Task: estimate the DFT (PBEsol) result for NbAl3 in I4/mmm (D022 structure, in biaxial tension in (110), equal strains in the plane, free along its normal).
Answer: average in-plane true stress at 0.8% biaxial strain 2.64 GPa, average in-plane true stress at 2% biaxial strain 6.21 GPa, average in-plane true stress at 4% biaxial strain 11.3 GPa, average in-plane true stress at 6% biaxial strain 15.3 GPa, average in-plane true stress at 8% biaxial strain 18.4 GPa and average in-plane true stress at 10% biaxial strain 20.8 GPa